Calculated properties

r2SCAN+rVV10 gives the reaction SiH2CH3* → SiH(CH3)* + H* (decomposition of an adsorbed fragment; the group's H moves to a surface Si atom that is bonded to its site, and its Si atom bonds to a surface Si atom that is bonded to its site) at neighbouring atoms of two dimers in one row (Si-SiH2CH3 and Si-H) on clean Si(001)-(2×1) apart from the reaction site (2.36 nm² slab cell) (remark: a bare dimer is flat rather than buckled in some state) a H-Si bond length of the newly formed bond in the product of 1.50 angstrom and a formed Si-Si bond length in the final state (FS) of 2.35 angstrom. r2SCAN+rVV10 predicts that the reaction SiH2* → SiH* + H* (decomposition of an adsorbed fragment; the group's H moves to a surface Si atom that is two bonds from its site) bridging the two atoms of one dimer (Si and Si) on otherwise uncovered Si0.5Ge0.5(001)-2×1, commensurate with the silicon lattice at −2.0% strain (2.36 nm² slab cell) (remark: one random arrangement of the alloy) has a H-Si bond length of the newly formed bond in the product of 1.49 angstrom. r2SCAN+rVV10 predicts that the reaction GeH3* → GeH2* + H* (decomposition of an adsorbed fragment; the group's H moves to a surface Si atom that is three or more bonds from its site, and its Ge atom bonds to a surface P atom that is two bonds from its site) at the two atoms of one dimer (Si-GeH3 and Si-H) on otherwise clean Si(001)-(2×1) with one P substituent in the nearest equivalent top site unbonded to the site (2.36 nm² slab cell) (remark: a bare dimer is flat rather than buckled in some state) has a H-Si bond length of the newly formed bond in the product of 1.49 angstrom and a Ge-P bond length of the newly formed bond in the product of 2.42 angstrom. r2SCAN+rVV10 gives the reaction SiH2* → SiH* + H* (decomposition of an adsorbed fragment; the group's H moves to a surface Si atom that is bonded to its site) bridging neighbouring atoms of two dimers in one row (Si and Si) on otherwise clean Si(001)-(2×1) with one C substituent in the nearest equivalent top site unbonded to the site (2.36 nm² slab cell) (remark: a state with two lone dangling bonds may have a lower, spin-polarized form) a H-Si bond length of the newly formed bond in the product of 1.49 angstrom.